Computed values

Formula, Space group, Case, Functional, Remark, Result
boron arsenide (BAs), F-43m, "CTB on (111), twinned by rotation, not reflection, both in-plane axes shortened by 2%", PBEsol on r²SCAN geometries, -, "potential energy offset for electrons across the fault, cation-face side minus anion-face side -0.018 eV"
zinc-blende aluminum arsenide, F-43m, "O_As, off-centre O configuration, q = +1, n_def = 1 × 10^20 cm^-3, phonon–electron scattering omitted", r²SCAN + T-matrix and Boltzmann transport, this method missed its lab check on dopants that give free carriers; the defect's scattering is probably a little low, mean defect scattering rate of 0.5 THz phonons 0.038 ns⁻¹; mean defect scattering rate of 1 THz phonons 0.71 ns⁻¹; mean defect scattering rate of 1.5 THz phonons 4.9 ns⁻¹; mean defect scattering rate of 2 THz phonons 28 ns⁻¹; mean defect scattering rate of 3 THz phonons 76 ns⁻¹; mean defect scattering rate of 4 THz phonons 110 ns⁻¹
BHBr2 adsorbed on Mo(110), -, -, r²SCAN+rVV10//rev-vdW-DF2, "the same calculation in rev-vdW-DF2 missed its lab check on binding energies; some starts fell apart, so it may be short-lived", Gibbs free energy change on adsorption (harmonic) at 200 °C and 10 Pa -1.74 eV; Gibbs free energy change on adsorption (harmonic) at 300 °C and 10 Pa -1.48 eV; Gibbs free energy change on adsorption (harmonic) at 400 °C and 10 Pa -1.22 eV
amorphous SiO2 with 4.1 Si-CH3 per nm², -, "etch step (*O)3Si(CH3) + HCl(g) → (*O)2SiCl(CH3) + *OH (HCl breaking the Si-O back bond), at the Si that starts bonded to O at 1.62, O at 1.64, O at 1.67 and C at 1.85 Å, whose 1.62 Å bond breaks, 1.45 nm² cell", rev-vdW-DF2//r²SCAN+rVV10, not checked against measurements; one patch of a glass that a learned potential made; one site of one small amorphous model, energy change on adsorption of the intact reactant (negative if bound) -0.31 eV; reaction energy from separated reactants to product at the most favorable site found -1.55 eV
layered hexagonal (held flat) GaN with Mg on 25% of the cation sites and Ti on 25% of the cation sites, -, "stress-free, one quasi-random Ga24Mg12Ti12N48 cell", r²SCAN+rVV10, not checked against measurements, energy relative to the wurtzite phase 143.7 meV per formula unit
Pca2₁ ZrO2 with In on 6.25% and Ta on 6.25% of the cation sites, -, "fully relaxed, single Zr28In2Ta2O64 SQS", DFT-LDA, not checked against measurements, mean optical dielectric constant 5.52
the gas-phase dissociation MgH(NH2)⁻ → Mg(NH2) + H⁻, -, -, ωB97M-V//ωB97X-D3(BJ), not checked against measurements; the ion is at best metastable, 0 K dissociation energy 2.33 eV
two-atom system of uncharged Ne and Al in free space, -, "lowest electronic state obtained, classical binary collision, repulsive part of the potential only, aluminum on neon at rest, incident energy in the lab frame", scalar-relativistic r²SCAN, not checked against measurements, nuclear stopping cross-section εn at an incident energy of 234 eV 255 eV Å²; nuclear stopping cross-section εn at an incident energy of 701 eV 422 eV Å²; nuclear stopping cross-section εn at an incident energy of 2337 eV 563 eV Å²; nuclear stopping cross-section εn at an incident energy of 7011 eV 674 eV Å²